Compound; Space group; Case; Theory; Remark; Result
zincblende SiC; -; Co on the Si site, net spin 0 μB at charge +1 and 1 μB at charge 0; HSE; "a lower electronic state was found; such barriers missed their lab check, and real ones can be far lower"; "Marcus barrier height for electron trapping at the defect with charge +1 0.43 eV; classical thermal barrier for hole capture from the 1D configuration-coordinate model, starting charge state 0 0.17 eV; Marcus activation energy for hole capture by the defect in charge state 0 0.19 eV"
wurtzite ZnO; -; Cu on the Zn site paired with an O-site vacancy, net spin 0 μB at charge +1 and 1 μB at charge 0; r²SCAN; "one charge is never the lowest (negative U); one vibration describes it poorly; from an extrapolated curve; such barriers missed their lab check, and real ones can be far lower"; "Marcus barrier height for electron trapping at the defect with charge +1 0.23 eV; Marcus activation energy for hole capture by the defect in charge state 0 0.01 eV"
alpha-Al2O3; R-3c; La on Al's site, net spin 1 μB at charge +1 and 0 μB at charge 0; DD-r2SCAN; "the carrier changes its orbital on the way; such barriers missed their lab check, and real ones can be far lower"; Marcus activation energy for hole capture by the defect in charge state 0 0.00 eV
monoclinic ZrO2; P21/c, no. 14; C interstitial, net spin 1 μB at charge +3 and 0 μB at charge +2, in a metastable form at charge +2; r²SCAN; "one charge is never the lowest (negative U); the host also self-traps holes; such barriers missed their lab check, and real ones can be far lower"; Marcus activation energy for hole capture by the defect in charge state +2 0.00 eV
h-BN; -; B on the N site, net spin 0 μB at charge 0 and 1 μB at charge -1; HSE; such barriers missed their lab check, and real ones can be far lower; Marcus barrier height for electron trapping at the defect with charge 0 2.08 eV
wurtzite GaN; P63mc, no. 186; Sc on the Ga site paired with a F interstitial, net spin 1 μB at charge 0 and 0 μB at charge -1; HSE; "one charge is never the lowest (negative U); from an extrapolated curve; such barriers missed their lab check, and real ones can be far lower"; "Marcus barrier height for electron trapping at the defect with charge 0 0.21 eV; classical thermal barrier for hole capture from the 1D configuration-coordinate model, starting charge state -1 0.13 eV; Marcus activation energy for hole capture by the defect in charge state -1 0.17 eV"
A-type La2O3; -; C on the O site, net spin 1 μB at charge +1 and 2 μB at charge 0, in a metastable form at charge +1; HISS; "one charge is never the lowest (negative U); a lower electronic state was found; such barriers missed their lab check, and real ones can be far lower"; Marcus barrier height for electron trapping at the defect with charge +1 2.33 eV
ordered Hf0.5Zr0.5O2; Pc, no. 7; Rh on the Hf site, net spin 1 μB at charge -2 and 0 μB at charge -3, in a metastable form at charge -2; HSE; "the host also self-traps holes; such barriers missed their lab check, and real ones can be far lower"; Marcus activation energy for hole capture by the defect in charge state -3 1.28 eV